Calculated properties

vdW-DF-cx run on Ag1 Al1 S4 Zn2 in I-42m finished: electron effective mass = 0.19 m₀
r2SCAN+rVV10 run on BAlIn2N3P in Amm2 finished: electron effective mass = 0.16 m₀
BLYP run on As2 Cs1 K2 Rb1 Zn1 in R3m finished: electron effective mass = 0.26 m₀
SCAN+rVV10 run on YAsO3 in R3m finished: electron effective mass = 0.88 m₀